cubic Y2O3, O monovacancy next to a Si dopant on an Y site, charge 0, spin 1/2, on the Y site with 6 O at a mean 2.28 Å, about C1 symmetry, nucleus: Y with 5 O at 2.17 to 2.33 Å, 3.95 Å from the atom with the most spin by HSE06 (remark: this charge is never the stable one; the isotropic part lacks core polarization) → A_iso(⁸⁹Y) -19.8 MHz, A_dip(⁸⁹Y) (A∥ = A_iso + 2A_dip) -2.17 MHz
monoclinic ZrO2 [P21/c, monoclinic], Y dopant on a Zr site next to a Cl dopant on an O site, charge +1, spin 1/2, on the O site with 3 Zr at a mean 2.09 Å, about C1 symmetry, nucleus: Y with 6 O at 2.17 to 2.36 Å and 1 Cl at 2.74 Å, part of the defect, 3.76 Å from the atom with the most spin by DD-PBE0 on HSE06 geometries (remark: this charge is never the stable one; the isotropic part lacks core polarization) → A_iso(⁸⁹Y) 0.31 MHz, A_dip(⁸⁹Y) (A∥ = A_iso + 2A_dip) -0.05 MHz
A-La2O3, O monovacancy next to an Y dopant on a La site, charge -1, spin 1/2, on the O site with 6 La at a mean 2.73 Å, about C1 symmetry, nucleus: Y with 6 O at 2.22 to 3.05 Å, part of the defect, 5.19 Å from the atom with the most spin by HSE06 (remark: this charge is never the stable one; the defect's images may have set the spin's place; the isotropic part lacks core polarization) → A_iso(⁸⁹Y) -1.85 MHz, A_dip(⁸⁹Y) (A∥ = A_iso + 2A_dip) -0.99 MHz